1. the reaction Rh(MeCp)(chd)* → Rh(chd)* + (MeCp)* on Rh(211) precovered with 11.2 H per nm², 1.78 nm² cell, chd: 1,3-cyclohexadiene: rev-vdW-DF2 Rh-C distance in the transition state (breaking bond) 2.61 Å, magnitude of the transition state's imaginary frequency (rigid slab) 29 cm-1, net Bader charge on the adsorbate in the transition state 0.13 e, zero-point correction to the forward barrier 0.00 eV